* 4H-SiC (P63mc) with N on 0.781% of the Si sites (3.8×10²⁰ cm⁻³), periodic array of neutral dopants, site beside 4 C (quasi-cubic), at the undoped r2SCAN lattice, site symmetry m, no spin-orbit coupling: TASK on r2SCAN geometries (remark: not checked against measurements; another form is close in energy, and other methods may prefer it) dopant scattering potential for electrons (rms matrix element times cell volume, between states 1.18 Å⁻¹ apart and 0.00 eV from the band edge) 63 eV Å³
* MoTe$_{2}$ (2H polytype, P63/mmc) containing 5.4×10²⁰ W atoms per cm³ on 4.17% of its Mo lattice sites, periodically doped bulk layered solid, neutral dopants, cell held at the pristine r2SCAN+rVV10 size and shape, no spin-orbit interaction: HSE06 on r2SCAN+rVV10 geometries (remark: not checked against measurements) dopant scattering potential for electrons (rms matrix element times cell volume, between states 0.59 Å⁻¹ apart and 0.02 eV from the band edge) 5 eV Å³
* F_O-doped TiO$_{2}$ anatase (I41/amd) at 1.56% O-site occupancy (9.1×10^20 cm^-3), neutral dopants in a periodic supercell, undoped r2SCAN lattice parameters, without SOC: LAK on r2SCAN geometries (remark: not checked against measurements) dopant scattering potential for electrons (rms matrix element times cell volume, between states 0.66 Å⁻¹ apart and 0.12 eV from the band edge) 5 eV Å³
* heavily Re-doped In$_{2}$O$_{3}$ (Ia-3) with 3.12% substitution on the In sublattice (9.5×10²⁰ cm⁻³), uncharged dopants in a regular array, each next to 6 oxygen atoms, r2SCAN lattice as before doping, point symmetry -3 at the dopant, SOC ignored: HSE06 on r2SCAN geometries (remark: not checked against measurements) dopant scattering potential for electrons (rms matrix element times cell volume, between states 0.62 Å⁻¹ apart and 1.21 eV from the band edge) 29 eV Å³
* GaAlAs$_{2}$ in the P-4m2 structure with 1.56% substitution of As by Te (3.4×10²⁰ cm⁻³), chemically ordered alloy, periodic neutral impurities, r2SCAN lattice of the undoped host, spin-orbit coupling neglected: TASK on r2SCAN geometries (remark: not checked against measurements) dopant scattering potential for electrons (rms matrix element times cell volume, between states 1.11 Å⁻¹ apart and 0.00 eV from the band edge) 14 eV Å³
* bulk AlP (F-43m) in which 3.12% of the phosphorus sites are occupied by selenium (impurity density 7.6×10²⁰ cm⁻³), neutral dopants in a periodic supercell, undoped r2SCAN lattice parameters, without SOC: HSE06 on r2SCAN geometries (remark: not checked against measurements) dopant scattering potential for electrons (rms matrix element times cell volume, between states 1.15 Å⁻¹ apart and 0.00 eV from the band edge) 87 eV Å³
* germanium-doped P6₃mc InN with 2.78% substitution on the indium sublattice (8.9×10²⁰ dopant atoms/cm³), neutral dopants in a periodic supercell, undoped r2SCAN lattice parameters, without SOC: HSE06 on r2SCAN geometries (remark: not checked against measurements) dopant scattering potential for electrons (rms matrix element times cell volume, between states 0.55 Å⁻¹ apart and 1.44 eV from the band edge) 39 eV Å³